DFT (r2SCAN) gives YFe4Sb12 [Im-3] a net magnetization of 0.00 μB per atom.